Relaxed structures from a DFT study of Rh(C2H4)2 adsorbed on Al/Rh-terminated RhAl(110) precovered with 5.9 AlCl per nm²

They can include metastable forms and reference structures, such as a clean host or a free molecule. Learned potentials proposed many of the starting structures, and made any amorphous part.

A slab (Al38C4Cl6H8Rh33), relaxed in rev-vdW-DF2 with the first 32 atoms held:
89
Lattice="10.3569 0 0 -3.4523 9.7646 0 0 0 25" pbc="T T F"
Rh 0.863 1.221 6
Al 3.452 1.221 6
Rh 6.042 1.221 6
Al 8.631 1.221 6
Al 0 3.662 6
Rh 2.589 3.662 6
Al 5.178 3.662 6
Rh 7.768 3.662 6
Rh -0.863 6.103 6
Al 1.726 6.103 6
Rh 4.315 6.103 6
Al 6.905 6.103 6
Al -1.726 8.544 6
Rh 0.863 8.544 6
Al 3.452 8.544 6
Rh 6.042 8.544 6
Al 0 0 8.114
Rh 2.589 0 8.114
Al 5.178 0 8.114
Rh 7.768 0 8.114
Rh -0.863 2.441 8.114
Al 1.726 2.441 8.114
Rh 4.315 2.441 8.114
Al 6.905 2.441 8.114
Al -1.726 4.882 8.114
Rh 0.863 4.882 8.114
Al 3.452 4.882 8.114
Rh 6.042 4.882 8.114
Rh -2.589 7.324 8.114
Al 0 7.324 8.114
Rh 2.589 7.324 8.114
Al 5.179 7.324 8.114
Rh 0.844 1.237 10.239
Al 3.434 1.226 10.223
Rh 6.044 1.219 10.221
Al 8.633 1.222 10.23
Al 0.02 3.649 10.233
Rh 2.589 3.662 10.209
Al 5.159 3.675 10.233
Rh 7.768 3.662 10.205
Rh -0.866 6.104 10.221
Al 1.745 6.098 10.224
Rh 4.334 6.087 10.239
Al 6.903 6.101 10.231
Al -1.732 8.527 10.212
Rh 0.863 8.544 10.18
Al 3.458 8.561 10.212
Rh 6.042 8.544 10.255
Al 5.079 0.052 12.349
Rh 4.324 2.474 12.295
Al 6.878 2.459 12.281
Rh 0.855 4.85 12.295
Al -1.699 4.864 12.281
Al 0.1 7.272 12.349
Rh 2.635 7.427 12.266
Rh -0.908 9.661 12.266
Al -0.001 0.006 12.367
Rh 9.467 2.436 12.43
Rh 6.069 4.887 12.43
Al 5.18 7.318 12.366
Rh 7.777 0.04 12.456
Al 1.782 2.357 12.507
Al 3.397 4.966 12.506
Rh 7.759 7.284 12.456
Al 5.105 3.564 14.337
Al 0.074 3.759 14.337
Al -1.543 8.523 14.285
Al 3.272 8.564 14.285
Al 8.437 1.378 14.43
Al 7.099 5.946 14.43
Rh 2.59 3.662 14.595
H 3.372 1.033 14.938
H 1.798 6.288 14.945
H 1.54 1.133 15.216
H 3.632 6.196 15.207
C 2.532 1.556 15.388
C 2.644 5.768 15.387
Cl 6.536 2.477 15.738
Cl -1.355 4.848 15.739
Cl 9.534 0.934 16.23
Cl 5.997 6.386 16.228
Cl -1.069 8.22 16.325
Cl 2.798 8.87 16.324
C 2.728 2.358 16.499
C 2.461 4.966 16.5
H 3.722 2.463 16.936
H 1.47 4.857 16.945
H 1.892 2.577 17.164
H 3.302 4.751 17.16
